Simulation summary

formula & symmetry & case & theory & calculated band gap [eV] \\
\hline
LaCrSe3 & R-3 & - & r2SCAN meta-GGA & 0.22 \\
BaCuSO & Pmmm & uniaxial strain ε = -1.5% along [001] & DFT (PBEsol) & 0.00 \\